Calculated properties

[r2SCAN] YMgCdIn (space group F4̄3m): 300 K resistivity of 8-nm-wide square nanowires calculated with the r²SCAN functional = 42.7 μΩ cm